{"compound": "TaN", "space_group": "P-6m2, No. 187", "system": "dissolved Ge, rich limits set by the pure elements or spontaneous vacancies, ignoring other compounds", "method": "optB86b-vdW on r2SCAN geometries", "remark": "not checked against measurements", "equilibrium activation energy of diffusion as an interstitial, from its most stable site (Ta-rich) [eV]": 9.00, "equilibrium activation energy of diffusion as an interstitial, from its most stable site (N-rich) [eV]": 11.52}
{"compound": "non-crystalline In-Ga oxide of metal composition In:Ga = 3:1", "system": "In atom (with a share of the trapped electrons; neighbours O at 2.14, 2.19, 2.22 and 2.32 Å; nearest metal In at 2.96 Å; 2.68 Å from the defect) at interstitial H (charge -1; as a hydroxyl; nearest metals Ga at 2.4 Å, In at 2.6 Å, In at 2.7 Å, In at 2.8 Å and In at 2.9 Å)", "method": "LAK on r2SCAN geometries", "remark": "such values missed their lab check, which had only other elements; a learned potential made the glass; metals trap two of the electrons, and in HSE06 such forms are almost never as stable as charge +1; includes a lasting rearrangement of the glass; the sign means little, as η is near 1", "quadrupole coupling C_Q of ¹¹⁵In [MHz]": 275, "field-gradient asymmetry η": 0.93}
{"compound": "amorphous Al2O3 surface at a coverage of 7.2 OH per nm²", "system": "N atom (in C12H31MoN4; bonded to C and Mo; one of 2 alike) of reacted Mo(NtBu)2(NMe2)2 (turned into C12H31MoN4 (with H from the slab, on O)), coverage 0.45 per nm²", "method": "r2SCAN ΔSCF on r2SCAN+rVV10 geometries", "remark": "not checked against measurements; one small patch, and a learned potential made the glass; the surface is metastable, as it has a lower form; other products may be lower", "core-level N 1s binding-energy shift (relative to N bonded to C and Mo in gaseous Mo(NtBu)2(NMe2)2) [eV]": 0.67, "initial-state part of the N 1s shift (relative to N bonded to C and Mo in gaseous Mo(NtBu)2(NMe2)2) [eV]": 1.24, "final-state (screening) part of the N 1s shift (relative to N bonded to C and Mo in gaseous Mo(NtBu)2(NMe2)2) [eV]": -0.57}
{"compound": "short-circuited Ir(001)/Hf0.5Zr0.5O2(001)/Ir(001) capacitor with the film in the ferroelectric Pca2_1 phase", "system": "8 cation planes thick, ordered alloy, fcc Ir strained to fit the film, abrupt single-domain model, polarization counted from cubic fluorite", "method": "LDA on r2SCAN+rVV10 geometries", "remark": "the same calculation in HSE06 missed its lab check; the electrode is strained by up to 7.4%; an electrode reconstructed", "electron barrier (interface that the polarization points away from) [eV]": 1.79, "electron barrier (interface that the polarization points toward) [eV]": 2.57, "hole barrier (interface that the polarization points away from) [eV]": 2.19, "hole barrier (interface that the polarization points toward) [eV]": 1.42}
{"compound": "α-cristobalite SiO2(101) surface with 4.9 single silanol groups per nm²", "system": "band of the O-H stretch of weakly hydrogen-bonded OH bonded to Si (the lower in wavenumber of 2 such; one mode per cell) at the reacting site before the step In-O-H* + HfCl4 → In-O-HfCl3* + HCl (earlier: InMe3 binds at O-H and loses Me as CH4, then H2O replaces the grafted group's Me with OH, releasing CH4 (twice)), 1.6 nm² cell", "method": "rev-vdW-DF2", "remark": "not checked against measurements", "infrared intensity (per cell, field normal to the surface) [km/mol]": 15}
{"compound": "beta-Ga2O3", "space_group": "C2/m, No. 12", "system": "Au on the Ga site (Au_Ga), on the Ga site with 6 O neighbours at a mean 2.00 Å, net spin 0 μB at charge +2 and 1 μB at charge +1", "method": "HISS", "remark": "the host also self-traps holes; such barriers missed their lab check, and real ones can be far lower", "classical capture barrier from the configuration-coordinate curves (hole capture at charge +1) [eV]": 0.03, "Marcus capture barrier (hole capture at charge +1) [eV]": 0.03}
{"compound": "Al-substituting Sn at the [001] symmetric tilt Σ5 (310) grain boundary in CsCl-type IrAl", "system": "substituting on the most compressed Al site, one solute atom per 0.85 nm²", "method": "r2SCAN meta-GGA", "remark": "not checked against measurements", "segregation energy from a substitutional site in bulk IrAl (negative if bound) [eV]": -0.72}
{"compound": "antipolar orthorhombic (Pbca) ZrO2 with Pr on 6.25% of the cation sites and compensating vacancies on 1.56% of the O sites", "system": "stress-free, one quasi-random Zr30Pr2O63 cell", "method": "r2SCAN meta-GGA", "remark": "not checked against measurements", "energy relative to the polar Pca21 phase [meV per formula unit]": -3.2}
{"compound": "Al", "space_group": "Fm-3m, No. 225", "system": "Ar in an interstitial position (Ar_i), most stable site, Ar takes a site of Al and pushes that atom out, Ar next to 15 Al, host Al displaced off the lattice sites, Ar taken from Ar gas", "method": "r2SCAN+rVV10 on rescaled r2SCAN geometries", "remark": "not checked against measurements; the small cell strains the interstitial, raising its energy", "solution energy (without zero-point energy) [eV]": 8.29, "solution energy (with zero-point energy from r2SCAN) [eV]": 8.32}
{"compound": "a-In–Ga–Zn–O with cation ratio In:Ga:Zn = 2:3:1", "system": "O atom (neighbours Ga at 1.86 Å (which has 4 O), Ga at 2.06 Å (6 O), In at 2.20 Å (5 O), In at 2.23 Å (5 O)), defect-free, quenched sample 4, 1 eV broadening, energy scale calibrated to ZnO's measured peak", "method": "r2SCAN with a full core hole", "remark": "such values missed their lab check; a learned potential made the glass", "onset of the O K-edge absorption (where the cross-section reaches 0.25 Mb) [eV]": 532.32, "centroid of the O K-edge absorption (over 528 to 548 eV) [eV]": 538.59, "peak energy of the O K-edge absorption (1st of 2 peaks) [eV]": 533.6, "peak energy of the O K-edge absorption (2nd of 2 peaks) [eV]": 539.3}
{"compound": "β-Si3N4(0001) with 6.0 NH2/nm² and 6.0 NH/nm²", "system": "band of the antisymmetric N-H stretch of weakly hydrogen-bonded NH2 bonded to Si (5 modes per cell) at the reacting site before the step N-MoF5* + N2H4 → N-MoF4(NHNH2)* + HF (earlier: MoF6 binds at N-H and loses F as HF; one surface proton had also moved), 1.5 nm² cell", "method": "r2SCAN+rVV10", "remark": "not checked against measurements", "infrared intensity (per cell, field normal to the surface) [km/mol]": 14}
{"compound": "bond cleavage in SiH4* to yield SiH3* and H* on Ru(10-15) with an acetylacetonate adlayer of 1.8 ligands nm⁻²", "system": "1.69 nm² cell, acac: acetylacetonate", "method": "harmonic transition-state theory on r2SCAN+rVV10//rev-vdW-DF2", "remark": "the same calculation in rev-vdW-DF2 missed its lab check on clean surfaces' barriers; an adsorbed state may be short-lived; it may split as it lands", "log10 of the forward rate constant in s⁻¹ (200 °C)": 12.8, "log10 of the forward rate constant in s⁻¹ (300 °C)": 12.8, "log10 of the forward rate constant in s⁻¹ (400 °C)": 12.8}
{"compound": "cubic Sc2O3", "space_group": "Ia-3, No. 206", "system": "vacancy on the Sc sublattice (V_Sc), on the Sc site with 6 O neighbours at a mean 2.12 Å, net spin 1 μB at charge -2 and 0 μB at charge -3", "method": "r2SCAN meta-GGA", "remark": "one charge is never the lowest (negative U); such values missed their lab check", "effective phonon energy (charge -2, along the -2/-3 configuration coordinate) [meV]": 40, "relaxation energy (charge -3, from the geometry of charge -2) [eV]": 1.07, "Huang Rhys factor (charge -3, from the geometry of charge -2)": 18, "effective phonon energy (charge -3, along the -2/-3 configuration coordinate) [meV]": 52, "emission width at 0 K (electron capture at charge -2) [eV]": 0.62}
{"compound": "a-In–Ga–Zn–O with cation ratio In:Ga:Zn = 2:1:2", "system": "O atom (bonded to 2 In and 1 Ga; 3.95 Å from the defect) at an O vacancy holding two H (charge +2; as one H on metal and a hydroxyl; the missing O was bonded to 1 In, 1 Ga and 1 Zn; nearest metals Ga at 1.7 Å, In at 2.3 Å, Zn at 2.4 Å, In at 3.3 Å and Zn at 3.4 Å)", "method": "r2SCAN meta-GGA", "remark": "not checked against measurements; a learned potential made the glass; without the cell's charged background, about 0.2 eV higher per unit of positive charge; with the core hole its sign may differ", "initial-state O 1s binding-energy shift (relative to its element's mean in the defect-free film) [eV]": -0.19, "initial-state O 1s binding-energy shift (relative to the same atom without the defect) [eV]": 0.16}
{"compound": "MgCp2 adsorbed on fluorinated bixbyite Y2O3(111), with 3.1 bridging F per nm²", "system": "coverage 0.52 per nm², intact", "method": "rev-vdW-DF2//r2SCAN+rVV10", "remark": "not checked against measurements; partly dissociated, with a bond stretched by over 18%", "adsorption energy (negative if bound) [eV]": -1.70}
{"compound": "non-crystalline In-Zn oxide of metal composition In:Zn = 1:5", "system": "H atom (neighbours Zn at 1.57 Å (which has 3 O), Zn at 1.74 Å (3 O); nearest O at 2.41 and 2.48 Å) at an O vacancy with one H 2.0 Å away (charge 0; as H on metal; the missing O was bonded to 4 Zn; the metals nearest to the vacant site are Zn at 1.9 Å, Zn at 1.9 Å, Zn at 2.3 Å, Zn at 2.4 Å and Zn at 3.4 Å)", "method": "HSE06 on r2SCAN geometries", "remark": "a learned potential made the glass; it may ionize in a larger cell; this form is never the stable one in HSE06", "net s spin on the atom (in its PAW sphere) [electrons]": 0.011}